Calculated properties

* NbV₂Mn₃Al₆ intermetallic (space group No. 44): HISS VMnAl₂–NbMnAl₂ mixing energy (F4̄3m endmembers as reference) 9.585 meV atom⁻¹